Simulation summary

transition-state theory on r2SCAN+rVV10 (no better than guessing on published processes) run on bare ruthenium(0001) versus amorphous SiO2, OH coverage 4.1 nm⁻², initial uptake of bis(ethylcyclopentadienyl)ruthenium after the inhibitor hexamethyldisilazane (100 Pa; a layer with a one-molecule gap in each cell wherever it stays), under 10 Pa of precursor (remark: this method missed its lab check on sticking probabilities; first steps on ideal surfaces, not a film's selectivity; one patch of a glass that a learned potential made; the reference surface relaxed to a lower form; the slab has a lower form; this approach missed its lab check on selectivity; uptake on Ru(0001) may be too high; uptake on SiO2 may be too high) finished: lg of the substrate-to-substrate uptake rate ratio, Ru(0001) divided by SiO2, T = 150 °C = 27.0, lg of the substrate-to-substrate uptake rate ratio, Ru(0001) divided by SiO2, T = 250 °C = 23.0